First-principles data

At the HSE06 level, full-Heusler Ba2AuSb (110) (thickness t = 11.5 Å) shows a calculated direct band gap of 0.909 eV.
At the r2SCAN level, orthorhombic Mg2Ag3In (010) [Cmmm, No. 65] (thickness t = 13.9 Å) shows a surface energy of 0.7 J/m².
At the PBEsol level, Ga substituting for Zr in ZrGeO4 [I41/a] (1 in 8) (remark: doubtful: the moment doesn't fit the electron count, so bands are partly filled on this k-mesh) shows a total spin moment per cell of 0.552 μ_B and a largest local spin magnetic moment μ_spin of 0.023 μ_B.
At the PBEsol level, a neutral Co vacancy (site 3 of 3) in Co7Pd [P-6m2] (24-atom cell) shows a density of states within about 0.4 eV of the Fermi energy of 0.997 states/eV per atom, a spin polarization near EF of -58.37 %, a total spin moment per cell of 33.97 μ_B and a largest local spin magnetic moment μ_spin of 1.751 μ_B.
At the PBEsol level, rhombohedral Mg2CdZnTe4 (11-20) [R3m, No. 160] (thickness t = 6.7 Å) shows a calculated direct band gap of 2.008 eV.
According to r2SCAN, orthorhombic Ta6MoW4Co [Imm2, No. 44] has an average volume per atom of 16 Å³/atom.
At the r2SCAN level, tetragonal CaTi2Ga4 (100) [I4/mmm, No. 139] (thickness t = 10.2 Å) shows a density of states within about 0.2 eV of the Fermi energy of 0.703 states/eV per atom.
According to r2SCAN, Pb replacing Ge in tetragonal SrRh2SiGe [I4mm, No. 107] (site fraction 1/5) has an a of 4.173 Å, a unit cell dimension c of 10.95 Å, an average distance from the dopant site to its 4 nearest neighbors of 2.682 Å and a relative change in volume per atom of 3.012 %.
According to vdW-DF-cx, the (010) surface of SrHN [Pnma] (7.8 Å film) has an IP of 3.2 eV.
At the HISS level, HfNb2Ga2 [P4/mbm] shows a calculated electronic band gap of 0.0 eV.
According to r2SCAN, rhombohedral Sc3AlTe6 [R-3, No. 148] has a ΘD (elastic) of 237.9 K.
At the HSE06 level, tetragonal Ra2TeF2 [I4/mmm, No. 139] shows a calculated electronic band gap of 3.3 eV.
At the optB88-vdW level, a neutral Si vacancy (site 7 of 8) in SnGe2Si4 [Imm2] (28-atom cell) shows a calculated E_LUMO − E_HOMO of 0.000 eV.
At the r2SCAN level, the (010) surface of Au3Sb2 [Pbam] (4.2 Å film) (remark: doubtful) shows a work function Φ of 4.7 eV.
At the r2SCAN level, tetragonal CoPt8 (110) [I4/mmm, No. 139] (thickness t = 11.7 Å) shows a mean nearest-neighbor separation of 2.682 Å, a film thickness t from the outermost nuclear positions of 9.601 Å and a minimum interatomic distance of 2.639 Å.
At the r2SCAN level, hexagonal MgRh6SiAs3 [P-6m2, No. 187] shows an a of 7.218 Å and a unit cell dimension c of 3.615 Å.
At the HSE06+D3(BJ) level, a sheet of Hf5S6Se4 [C2/m] (1 layer) shows an electron affinity of 4.8 eV.
At the MGGAC level, a slab model of the (10-10) surface of Hf6Sb2As (slab thickness of about 13 Å, surface indexed in the ordered cell) shows a calculated electronic band gap of 0.0 eV.
According to r2SCAN+SOC, monoclinic Ca3PdCu (010) [P21/m, No. 11] (thickness t = 6.3 Å) has a work function Φ of 2.7 eV.
At the BLYP level, Te replacing Sb in monoclinic BaMg2Sb2 [C2/c, No. 15] (site fraction 1/16) (remark: doubtful) shows a total spin moment per cell of 1 μ_B.
At the r2SCAN level, a neutral N-on-As antisite (site 1 of 2) in trigonal InGa2N2As [P3m1, No. 156] (48-atom supercell, referenced to the pure elements) shows an energy of formation of -0.6 eV.
According to PBEsol, Ti replacing Ta in orthorhombic TaIr2 [Pnma, No. 62] (site fraction 1/8) has an energy of substitution of -0.4 eV.
At the HSE06 level, tetragonal La2ScZn [P4mm, No. 99] shows a density of states within about 0.2 eV of the Fermi energy of 0.891 states/eV per atom and a mean magnitude of the group velocity on the Fermi surface of 3.813 10⁵ m/s.
According to PET-MAD-S 1.6 (machine-learned potential), tetragonal In2Se5 (100) [I4/m, No. 87] (thickness t = 3.6 Å) has a surface energy of 0.4 J/m².